First-principles data

- Si substituting for Ti in amorphous Ti42Si8N50, mean value over the sites sampled: RPBE on r²SCAN geometries (remark: not checked against measurements; a learned potential made the glass; some hops differ from the host atom's; other atoms move most in some hops; sites were chosen for an easy hop of the host's atom) activation energy offset from titanium self-diffusion by vacancy hopping (migration energy difference minus vacancy binding energy) -0.12 eV